According to PBEsol, vanadium at the Ti position in rubidium potassium titanium chloride (RbKTiCl6) [F-43m] (1 out of 4) has an energy of substitution of 2.43 eV.
According to PET-OMat-S+D3(BJ) (machine-learned potential), Hg substituting for In (site 2 of 2) in epsilon-InSe [P-6m2] (1 in 16) has an energy of substitution of 0.91 eV.
According to PET-OMat-S (machine-learned potential), Ni at the Pt position in intermetallic Fe6PtPd [P4/mmm] (1 out of 4) has an energy of substitution of 0.63 eV.
According to LDA, Au at the Pt position in half-Heusler TiPtGe (1 out of 8) (remark: doubtful: it includes the strain energy of another functional's geometry) has an energy of substitution of 2.27 eV.
According to PET-OMat-S (machine-learned potential), V substituting for Nb in NbSi2 [P3112] (1 in 9) has an energy of substitution of 0.39 eV.
At the LDA level, Zn at the Al position in molybdenum aluminum silicide (MoAlSi) [P3212] (1 out of 9) (remark: doubtful: it includes the strain energy of another functional's geometry) shows an energy of substitution of 1.02 eV.
At the LDA level, B at the C position in Si3C [P3m1] (1 out of 9) (remark: doubtful: it includes the strain energy of another functional's geometry) shows an energy of substitution of -1.19 eV.
According to SevenNet-l3i5 (machine-learned potential), Ga substituting for Al (site 1 of 4) in InAl2N3 [P3m1] (1 in 12) has an energy of substitution of 1.75 eV.
According to SevenNet-0 (machine-learned potential), Sr at the Y position in intermetallic La3Y [P63/mmc] (1 out of 6) has an energy of substitution of 0.50 eV.
According to PBEsol, La at the K position in intermetallic KHg2 [Imma] (1 out of 8) has an energy of substitution of -0.24 eV.
According to PBE+D3, F at the O position (6-fold site) in hexagonal lanthanum oxide ((0001)-oriented, in-plane biaxial strain of +1.5%, 1 of 18 sites doped) (remark: doubtful: it includes the strain energy of another functional's geometry) has an energy of substitution of 0.60 eV.
At the LDA level, Hg substituting for Ga in LiAg2Ga [Fm-3m] (1 in 8) (remark: doubtful: it includes the strain energy of another functional's geometry) shows an energy of substitution of 0.37 eV.
At the SevenNet-l3i5 (machine-learned potential) level, Cl at the O position (site 2 of 6) in copper zinc oxide (CuZnO2) [P3m1] (1 out of 18) shows an energy of substitution of 0.61 eV.
At the r2SCAN level, P at the Se position (site 2 of 2) in TlGaTeSe [Ama2] (1 out of 8) shows an energy of substitution of 2.10 eV.
According to r2SCAN, Ag at the Ir position in intermetallic IrPt7 [Cmmm] (1 out of 4) (remark: doubtful: it includes the strain energy of another functional's geometry) has an energy of substitution of -0.27 eV.
According to PBE+D3(BJ), In at the Al position in CuPt-ordered Ga0.5Al0.5As [R3m] (1 out of 7) (remark: doubtful: it includes the strain energy of another functional's geometry) has an energy of substitution of 0.57 eV.
At the PBEsol level, Al substituting for Ni in Fe2Ni [Immm] (1 in 9) shows an energy of substitution of -0.79 eV.
According to LAK, Mg at the Sb position (site 1 of 2) in GeSb2S4 [R3m] (1 out of 8) (remark: doubtful: it includes the strain energy of another functional's geometry) has an energy of substitution of -3.18 eV.
At the PET-OMat-S (machine-learned potential) level, Ga substituting for Ge (next to 4 Ge) in Ge5Si3 [Pmm2] (1 in 20) shows an energy of substitution of 0.17 eV.
At the PBE level, Sb at the Ge position (site 6 of 11) in Ge11Si3 [P1] (1 out of 22) (remark: doubtful: it includes the strain energy of another functional's geometry) shows an energy of substitution of 0.68 eV.
According to BLYP, Hg at the In position (site 3 of 3) in ordered In1.5Al0.5O3 [R3] (1 out of 12) (remark: doubtful: it includes the strain energy of another functional's geometry) has an energy of substitution of 4.84 eV.
At the MACE-MPA-0 (machine-learned potential) level, P at the N position in wurtzite boron nitride (1 out of 24) shows an energy of substitution of 8.35 eV.
At the PET-OMat-S (machine-learned potential) level, Li at the Zn position in InGaZnO4 (IGZO) [R3m] (1 out of 4) shows an energy of substitution of 0.50 eV.
According to SevenNet-l3i5 (machine-learned potential), a substitutional Mo impurity in hexagonal close-packed titanium (1 out of 36) has an energy of substitution of -0.23 eV.
According to LAK, Zn at the In position in ordered In0.5Ga0.5N [P3m1] (1 out of 9) (remark: doubtful: it includes the strain energy of another functional's geometry) has an energy of substitution of 1.18 eV.
According to MACE-MPA-0 (machine-learned potential), B at the C position in Nb2CSn MAX phase [P63/mmc] (1 out of 8) has an energy of substitution of -0.03 eV.
According to LDA, Ti at the Sc position in scandium indium oxide (ScIn3O6) [R3] (1 out of 4) (remark: doubtful: it includes the strain energy of another functional's geometry) has an energy of substitution of 1.73 eV.
According to PBEsol, Ge at the In position (5-fold site) in In2O3 (indium oxide) [R3m] (1 out of 14) (remark: doubtful) has an energy of substitution of -0.82 eV.
According to PET-OMat-S (machine-learned potential), Zr substituting for Gd in LiGdSe2 [R-3m] (1 in 7) has an energy of substitution of 1.44 eV.
According to LDA, Li substituting for Cu (next to 6 Al and 4 Co) in CoCuAl2 [Cmmm] (1 in 9) has an energy of substitution of 0.84 eV.
According to PBEsol, Bi at the Ge position in GeHfO4 [P63mc] (1 out of 6) (remark: doubtful: it includes the strain energy of another functional's geometry) has an energy of substitution of 3.59 eV.
At the PBEsol+D3 level, Cd at the In position (next to 3 P and 1 Sb) in In4Al4P4Sb3As [R3m] (1 out of 8) (remark: doubtful: it includes the strain energy of another functional's geometry) shows an energy of substitution of 0.71 eV.